Computed values

We ran PET-OMAD-S (machine-learned potential) on Hf2SrBaO6 (space group P4/mmm) (uniaxial ε_[001] = +2.4%, ε⊥ = 0) and found that its strain-induced change in total energy is 7.835 meV per atom and its σ (uniaxial, tension positive) is 7.149 GPa.

We ran EAM (force field) on cubic AlPt3 (-1.5% axial strain in the [110] direction) and found that its strain-induced change in total energy is 2.029 meV per atom and its σ (uniaxial, tension positive) is -2.945 GPa.

When InScN2 (space group R-3m) (ε_biax = +1% in the (0001) plane) is calculated with MACE-MPA-0 (machine-learned potential), the strain-induced change in total energy is 2.996 meV per atom and the half-trace of the in-plane stress tensor (compression negative) is 3.853 GPa.

We ran PET-OMat-S (machine-learned potential) on C54 titanium disilicide (space group Fddd) (-1% axial strain in the [001] direction) and found that its strain-induced change in total energy is 1.619 meV per atom and its σ (uniaxial, tension positive) is -3.665 GPa.

When MoW2Si6 (space group C2/m) (-1.5% axial strain in the [100] direction) is calculated with PET-OMat-S (machine-learned potential), the strain-induced change in total energy is 4.150 meV per atom and the σ (uniaxial, tension positive) is -6.578 GPa.

When CuRu4Ta2Ti3 (space group P4mm) (ε_biax = +1.6% in the (001) plane) is calculated with MACE-MPA-0 (machine-learned potential), the strain-induced change in total energy is 5.726 meV per atom and the half-trace of the in-plane stress tensor (compression negative) is 3.706 GPa.

We ran DFT-LDA on GaIn2PAs2 (space group Cm) (ε_biax = +1% in the (001) plane) and found that its strain-induced change in total energy is 1.706 meV per atom and its half-trace of the in-plane stress tensor (compression negative) is 1.076 GPa.

When L10 NiFe (space group P4/mmm) (+3% uniaxial strain along [001], other dimensions held) is calculated with MACE-MPA-0 (machine-learned potential), the strain-induced change in total energy is 9.499 meV per atom and the σ (uniaxial, tension positive) is 8.652 GPa.

We ran PET-OMat-S (machine-learned potential) on NiAs-type PtSn (space group P63/mmc) (-1% uniaxial strain along [11-20]) and found that its strain-induced change in total energy is 0.534 meV per atom and its σ (uniaxial, tension positive) is -0.751 GPa.

We ran EAM (force field) on 2H AlCu3 martensite (ε_biax = +0.5% in the (010) plane) and found that its strain-induced change in total energy is 0.428 meV per atom and its half-trace of the in-plane stress tensor (compression negative) is 1.118 GPa.

When M'-type yttrium orthotantalate ([010]–[100] shear strain: +6.75%) is calculated with SevenNet-0 (machine-learned potential), the strain-induced change in total energy is 10.34 meV per atom and the shear component of the stress tensor is 3.818 GPa.

We ran PBEsol+D3(BJ) on a sheet of MoSTe (uniaxially strained by -1% along a shortest lattice vector) and found that its strain-induced change in total energy is 1.184 meV per atom and its σ2D (uniaxial, tensile positive) is -1.241 N/m.

We ran DFT (PBEsol) on lanthanum yttriate (space group P3m1) (ε_biax = -1% in the (10-10) plane) and found that its strain-induced change in total energy is 1.096 meV per atom and its half-trace of the in-plane stress tensor (compression negative) is -1.090 GPa.

We ran SevenNet-0 (machine-learned potential) on Ni2MnScP2 (space group Pmn2_1) (ε_biax = +1% in the (001) plane) and found that its strain-induced change in total energy is 1.343 meV per atom and its half-trace of the in-plane stress tensor (compression negative) is 1.663 GPa.

We ran PBE+D3(BJ) on 1T-hafnium(IV) selenide (space group P-3m1) ((0001)-plane biaxial strain: +3%, cell clamped out of plane) and found that its strain-induced change in total energy is 18.17 meV per atom and its half-trace of the in-plane stress tensor (compression negative) is 3.829 GPa.

When Al4As3Sb (space group Pmm2) (ε_biax = -2.4% in the (100) plane) is calculated with DFT-LDA, the strain-induced change in total energy is 12.56 meV per atom and the half-trace of the in-plane stress tensor (compression negative) is -3.578 GPa.

We ran PBE+D3 on luzonite-type Ga3InAs4 (ε_biax = +1.2% in the (001) plane) (remark: doubtful: it includes the strain energy of another functional's geometry) and found that its strain-induced change in total energy is -1.068 meV per atom.

We ran DFT (PBEsol) on potassium metaniobate (space group Amm2) (ε_biax = -2.25% in the (100) plane) and found that its strain-induced change in total energy is 13.14 meV per atom and its half-trace of the in-plane stress tensor (compression negative) is -7.562 GPa.

We ran MACE-MPA-0 (machine-learned potential) on AlGa2InO6 (space group R3) (ε_biax = -4.5% in the (0001) plane) and found that its strain-induced change in total energy is 57.97 meV per atom and its half-trace of the in-plane stress tensor (compression negative) is -21.15 GPa.

When InCu2ScO4 (space group P-3m1) (ε_biax = +2% in the (0001) plane) is calculated with MACE-MPA-0 (machine-learned potential), the strain-induced change in total energy is 6.434 meV per atom and the half-trace of the in-plane stress tensor (compression negative) is 3.605 GPa.

We ran SevenNet-0 (machine-learned potential) on Zr3CN2 (space group P-3m1) (ε_biax = +1% in the (0001) plane) and found that its strain-induced change in total energy is 2.963 meV per atom and its half-trace of the in-plane stress tensor (compression negative) is 3.719 GPa.

We ran PET-OMAD-S (machine-learned potential) on ditantalum pentoxide (space group Cmmm) (+2% axial strain in the [010] direction) and found that its strain-induced change in total energy is 4.201 meV per atom and its σ (uniaxial, tension positive) is 4.872 GPa.

We ran EAM (force field) on Pt2Cu3Al5 (space group P4/mmm) (-1.5% biaxial strain in the (001) plane) (remark: doubtful: it relaxed to a cell whose proportions differ from the given one's by over 8%) and found that its strain-induced change in total energy is 2.042 meV per atom and its half-trace of the in-plane stress tensor (compression negative) is -1.372 GPa.

We ran PET-OMat-S (machine-learned potential) on GeSi2N4 (space group P21/m) (+3% biaxial strain in the (001) plane) and found that its strain-induced change in total energy is 24.42 meV per atom and its half-trace of the in-plane stress tensor (compression negative) is 11.07 GPa.

We ran r2SCAN meta-GGA on SnSi2Ge3 (space group P3m1) (-0.5% axial strain in the [0001] direction) and found that its strain-induced change in total energy is 0.282 meV per atom and its σ (uniaxial, tension positive) is -0.764 GPa.

When AuLi2Mg3 (space group P-3m1) (ε_biax = -0.75% in the (10-10) plane) is calculated with PET-OMat-S (machine-learned potential), the strain-induced change in total energy is 0.565 meV per atom and the half-trace of the in-plane stress tensor (compression negative) is -0.656 GPa.

We ran DFT-LDA on cubic perovskite lanthanum aluminium oxide (ε_biax = +2.25% in the (001) plane) and found that its strain-induced change in total energy is 13.08 meV per atom and its half-trace of the in-plane stress tensor (compression negative) is 8.702 GPa.

When rhombohedral moly disulfide ((0001)-plane biaxial strain: -3%, cell clamped out of plane) is calculated with PET-MAD-S 1.6+D3(BJ) (machine-learned potential), the strain-induced change in total energy is 29.98 meV per atom and the half-trace of the in-plane stress tensor (compression negative) is -8.956 GPa.

When ZnNaP (space group P4/nmm) (-1.5% axial strain in the [001] direction) is calculated with PBE+D3, the strain-induced change in total energy is 1.350 meV per atom and the σ (uniaxial, tension positive) is -1.365 GPa.

When tetragonal Ni2BaAs2 (space group I4/mmm) (ε_biax = +1.5% in the (001) plane) is calculated with MACE-MPA-0 (machine-learned potential), the strain-induced change in total energy is 2.213 meV per atom and the half-trace of the in-plane stress tensor (compression negative) is 1.187 GPa.

We ran MACE-MPA-0 (machine-learned potential) on Pt3Pd3CoMn (space group Pmm2) ([010]–[100] shear strain: +6.75%) and found that its strain-induced change in total energy is 22.65 meV per atom and its shear component of the stress tensor is 7.191 GPa.

We ran SevenNet-0 (machine-learned potential) on NbZr3C4 (space group R-3m) (ε_biax = -2% in the (0001) plane) and found that its strain-induced change in total energy is 13.93 meV per atom and its half-trace of the in-plane stress tensor (compression negative) is -8.918 GPa.